DFT results

zinc-blende InAs [F-43m], interstitial Si, charge +2, no free-carrier scattering; HSE06 (partly with r2SCAN force constants) + T-matrix and Boltzmann transport (remark: the same calculation in r2SCAN missed its lab check on dopants that give free carriers; the defect's scattering is probably a little low); defect concentration for a 10% reduction in lattice thermal conductivity at 300 K: 1.3e+19 per cm³; defect concentration for a 50% reduction in lattice thermal conductivity at 300 K: 2.7e+20 per cm³
CHCHC adsorbed on Rh(111) precovered with 2.0 CN per nm², 1.01 nm² cell; rev-vdW-DF2 (remark: this method missed its lab check on clean surfaces); formation energy w.r.t. CH4(g) + H2(g): 3.11 eV; ΔE_ads relative to the clean surface (positive = weaker adsorption): 0.00 eV
titanium diboride [P6/mmm], Al_i migration; PBEsol on r2SCAN geometries (remark: not checked against measurements); migration barrier within the (001) plane: 2.29 eV; migration barrier in all three dimensions: 2.66 eV; energy of the true interstitial relative to the lowest-energy configuration, in which it occupies a host site: 2.21 eV; activation energy for migration as a true interstitial, with no stop on a host atom's site: 0.09 eV
the gas-phase dissociative ionization e⁻ + Zn(OiPr)2 → Zn(OiPr)⁺ + OiPr + 2 e⁻; PBE0-D3(BJ)//ωB97X-D3(BJ) (remark: not checked against measurements); thermochemical threshold Eth(0 K): 11.52 eV
elementary step cyclo[C(C(CH2)(CH3))CHCHC(CH3)CHCH]* -> cyclo[C(C(CH)(CH3))CHCHC(CH3)CHCH]* + H* on the Ru(0001) surface; r2SCAN+rVV10//rev-vdW-DF2 (remark: not checked against measurements); ΔE_rxn (species adsorbed separately): -0.24 eV
asymmetric 52.2° grain boundary (3 -4 0)/(2 -11 10) (Σ75) in bcc Nb; LAK + Landauer transport (remark: the same calculation in r2SCAN missed its lab check; may depend on the cell's size); AR: 0.687 fΩ m²; average reflection probability R: 55.9 %; area-normalised Landauer conductance, G/A: 0.8141 ×10¹⁵ S/m²
argutite (germanium(IV) oxide), Ta substituting for Ge (Ta_Ge), charge +1, atom: O with 2 Ge at 1.89 Å and 1 Ta at 1.97 Å, 2.0 Å from the defect; HSE06 ΔSCF on r2SCAN geometries (remark: such values missed their lab check); O 1s core-electron binding energy shift (ΔCEBE) relative to the pristine lattice: 0.57 eV
B4 zinc monoxide, vacancy-assisted diffusion of substitutional Ti on Zn sites, path: the lowest for long-range travel within one plane, charge 0; HSE (remark: a rival form or path lies close; not checked against measurements); migration volume (positive if pressure raises the barrier): -7.7 Å^3; strain derivative of the migration barrier for biaxial strain in the (001) plane (tensile positive): 145 meV/%; lower limit over orientations of the slope of hopping barrier versus tensile strain, uniaxial loading along [100]: -11 meV/%; max. dE_m/dε over orientations (uniaxial stress ∥ [100], tensile ε > 0): 105 meV/%
gas-phase dissociative electron attachment e⁻ + MoOCl(NEtMe) → MoO(NEtMe)⁻ + Cl; PBE0-D3(BJ)//ωB97X-D3(BJ) (remark: not checked against measurements; a ground state's spin is unsure); thermochemical threshold Eth(0 K): 3.80 eV
InGaZnO4 [P2/m], W on In's site next to a vacancy of In, Ga and Zn ordered in rows, charge +2, spin 1, on the In site with 6 O at a mean 2.19 Å and the In site with 6 O at a mean 2.19 Å, about C2 symmetry, nucleus: O with 2 Ga at 1.90 Å and 1 Zn at 1.99 Å, 2.85 Å from the atom with the most spin, mean of 2 alike; HSE; local p-channel spin population (PAW-sphere projection): 0.022 electrons
monoclinic P21/c HfO2 with 12.5% cation-site Y doping and 3.12% of O sites vacant for charge compensation, lattice-matched to the polar phase's (111) plane under +2% biaxial strain, own minimum-energy orientation, cation disorder from a single Hf28Y4O62 SQS; r2SCAN+rVV10 (remark: not checked against measurements); shortest lattice parameter of the pseudocubic cell: 4.999 angstrom; intermediate axis length of the pseudocubic unit cell: 5.134 angstrom; longest pseudocubic lattice parameter: 5.317 angstrom
gallium mononitride [P6_3mc], O replacing N at a mixed edge–screw threading dislocation with an a+c Burgers vector, 1/3⟨11-23⟩(1-100) slip system, dislocation line along [0001], lowest-energy core configuration found, 1 defect per 10.4 Å of dislocation length; r²SCAN (remark: this method missed its lab check in Si; may not be converged with the cell's size); segregation energy to the dislocation for charge state +1, sign chosen so that positive means attraction: 1.32 eV
the gas-phase dissociative electron attachment e⁻ + BrNO → NO + Br⁻; ωB97M-V//ωB97X-D3(BJ) (remark: not checked against measurements); thermochemical threshold Eth(0 K): -2.25 eV
Pt_6/β-Si3N4(0001) (bare surface), prior to any reaction with the substrate; rev-vdW-DF2 (remark: the same calculation in r2SCAN+rVV10 missed its lab check; the surface is metastable, as it has a lower form; the flat form isn't level); energy of the heaped or upright form less the flat-lying form: 1.15 eV
an extra K atom in amorphous MgAl2O4, charge +1, mean over cells; DD-PBE0 on r2SCAN geometries (remark: not checked against measurements; a learned potential made the glass; a lower path may be missing); activation barrier for moving 10 Å from the ground-state site: 3.56 eV
monoclinic HfO2 [P21/c], F on O's site, in its lowest form at each charge; HSE (remark: not checked against measurements); lowest diagonal component of the elastic dipole tensor in its principal axes, for charge state +1 and a Fermi level at the valence band edge (positive if it swells the crystal): -3.0 eV; elastic dipole tensor, middle principal component, q = +1, EF at VBM, positive if the defect expands the lattice: 1.9 eV; P1 in the +1 charge state for EF = Ev (elastic dipole principal values ordered P1 ≥ P2 ≥ P3, positive for dilatation of the crystal): 3.1 eV